Ce4As3 (I-43d) was studied in r2SCAN+rVV10, where its avg. Bader vol. (Ce) equals 23.1 Å^3 and its avg. Bader vol. (As) equals 31.3 Å^3.

Y6Mg23Zn (Fm-3m) was studied in r²SCAN, where its per-atom electron population of the occupied Y(4d) states equals 2.6, its barycentre of the filled part of the Y 4d band referenced to the Fermi energy equals -1.10 eV, its per-atom electron population of the occupied Zn(3d) states equals 9.9 and its barycentre of the filled part of the Zn 3d band referenced to the Fermi energy equals -7.12 eV.

Within r²SCAN, MnRh4Ga5 (P4/mmm) is found to have a volume-normalised absorption cross-section of a small spherical particle in water over 400–700 nm of 16 μm²/μm³ and a volume-normalised absorption cross-section of a small spherical particle in water over 700–1350 nm of 5.9 μm²/μm³.

Within r2SCAN+U, Ti2VO5 (C2/c) is found to have a rate of change of the band gap with pressure of -11.3 meV/GPa, a calculated dE_g/d ln V of 2.12 eV, a calculated aV (lowest direct gap) of 2.03 eV, a slope of ln(magnetic moment) vs. ln(volume) of 0.34 and an inverse volume compressibility of 188 GPa.